Calculated properties

[DFT (r2SCAN)] Ca2Pd4Ge3 (space group Cmce): plasma frequency = 4.00 eV, rms electron group velocity at E_F = 5.14 ×10⁵ m/s, electrical resistivity times electron MFP = 17.0 ×10⁻¹⁶ Ω m², ħω_p,min = 3.91 eV, ω_p,max = 4.10 eV, resistivity–mean free path product along the best axis = 16.0 ×10⁻¹⁶ Ω m²
[DFT (r2SCAN)] Pt3B (space group P6322): elastic shear modulus = 33.6 GPa, modulus of elasticity in tension = 96.4 GPa, Poisson's coefficient ν = 0.44, ρ = 18.1 g/cm^3, bulk modulus B = 248 GPa, universal anisotropy = 0.90